Crystal  Symmetry  Case  Theory  Remark  Binding energy (positive if they attract) (N_O(+4) + v_O(+2) → N_O–v_O(+6)) [eV]
cubic Y2O3  Ia-3  N on O's site next to a vacancy of O  DFT-HSE06  N_O–v_O(+6) has rearranged away from the named sites; N_O–v_O(+6) may not be converged  -2.26